DFT results

RPBE//r²SCAN+rVV10 run on Si(100)-(2×1):Br with one Br per dimer atom, etch step (*Si)2(*SiBr)SiBr + MeOH(g) → (*Si)2(*SiBr)Si(OCH3) + HBr(g) (MeOH replacing Br), 1.18 nm² surface cell (remark: not checked against measurements) finished: adsorption energy ΔE_ads of the unreacted species (more negative = more strongly bound) = 0.07 eV, reaction energy from separated reactants to separated products = 0.18 eV, reaction energy before product desorption (relative to isolated reactants) = 0.28 eV, E_des of the gaseous product = -0.11 eV
HSE06-D3(BJ)//r²SCAN+rVV10 run on SiO2(101) surface (α-cristobalite) bearing 4.9 OH/nm² as single silanols, reaction O-AlH2(NMe3)* + O3 → O-AlH(NMe3)(OOOH)* (oxidant's insertion; following O-H* + AlH3(NMe3) → O-AlH2(NMe3)* + H2; the grafted Al is bonded to one O of the surface), 1.63 nm² surface cell (remark: not checked against measurements) finished: E_ads of the unreacted molecule (negative = bound) = -0.25 eV, reaction energy relative to the separated reactants = -4.17 eV, reaction energy relative to the separated reactants, product at the best site found = -4.35 eV